First-principles data

In$_{2}$AlAs$_{2}$Sb (space group #156), (0001)-plane biaxial strain: -2.4% / r2SCAN / calculated band gap 0.00 eV
Ba$_{3}$WS$_{6}$ (space group #225) / HSE06 / calculated band gap 0.66 eV
alpha-GeTe (space group R3m), -0.8% biaxial strain in the (11-20) plane / PBE+SOC / calculated band gap 0.20 eV [expt.: unstrained GeTe (R3m): optical gap = 0.5 eV]
Sr$_{3}$In (space group #225) / PW91 / calculated band gap 0.00 eV
2H-CuInO$_{2}$ (space group #194), +3.6% shear deformation between [11$\bar{2}$0] and [0001] / PBE0 / calculated band gap 2.25 eV
Sn3S4Se2 (space group P-3m1) / HSE06@PBE / calculated band gap 1.15 eV
Al$_{2}$O$_{3}$ (space group #160) / HSE06@PBE / calculated band gap 5.80 eV [expt.: Al2O3 (α (sapphire), R-3c): band gap = 8.8 eV]
Ti$_{8}$CN$_{3}$ (space group #21), (001)-plane biaxial strain: +2% / PBEsol / calculated band gap 0.00 eV
BaCaHf2O6 (space group P4/mmm), at 3 GPa / r2SCAN / calculated band gap 4.27 eV
Ca$_{2}$OS (space group #115) / LDA / calculated band gap 2.26 eV
Mg2PCl (space group R3m) / HSE06 / calculated band gap 1.00 eV
Li$_{2}$AgAuPd$_{2}$O$_{4}$ (space group #25), +2% biaxial strain parallel to (100), zero out-of-plane strain / PBE / calculated band gap 0.21 eV